Crystal & Space group & Theory & Remark & Formation energy [eV/atom] \\
\hline
Ca3AlGa2Si2TaO14 & C2 & DFT-HSE06 & - & -2.89 \\
Ag2CdSiSe3Te & Cm & vdW-DF-cx & - & -0.17 \\
InGaPAs & Pmc21 & PET-OMat-S (machine-learned potential) & - & -0.29 \\
Ni2Fe3 & Immm & DFT-r2SCAN & doubtful: it relaxed to a cell whose proportions differ from the given one's by over 8% & -0.05 \\
In2AlGaS4 & P1 & BEEF-vdW & - & -0.77 \\
MgSc3Co2 & P4/mmm & DFT-r2SCAN & - & -0.29 \\
Y3IrAg2 & P-3m1 & DFT-PBEsol & - & -0.51 \\
ZnV2Ga4 & I4/mmm & DFT-HSE06 & - & -0.10 \\
CaScCu2Pb2 & P-3m1 & PET-OMat-S (machine-learned potential) & - & -0.30 \\
Nb2ZnGa5 & Cmmm & DFT-PBEsol & - & -0.33 \\
LaTa2Ir2 & I4/mmm & PET-MAD-S 1.6 (machine-learned potential) & - & -0.61 \\
TaW3C2N2 & P3m1 & rev-vdW-DF2 & doubtful: it includes the strain energy of another functional's geometry & -0.34 \\